Calculated properties

## HgTiS2 (space group R-3m), gap: HSE06, wavelength: 288, period: 100, width: 30, height: 150
Meep, on r²SCAN+rVV10 results
wire-grid extinction ratio (ER) at λ = 288 nm: 30.1 dB
optical transmission through the wire-grid polarizer (WGP) at 288 nm: 53 %

## scheelite-type zirconium germanate
DFT-r2SCAN results
crystal density: 6.00 g/cc
E_compound − E_competing phases: -12 meV atom⁻¹
crystal binding energy relative to isolated atoms: 6.26 eV per atom